isolated Ag atom on suspended defect-free graphene, strained 6% biaxially in tension, at its final position after adsorption
functional: r2SCAN+rVV10
remark: the spin state depends on the k-mesh
Hirshfeld spin moment of Ag: 0.72 Bohr magnetons
net spin magnetization: 0.99 Bohr magnetons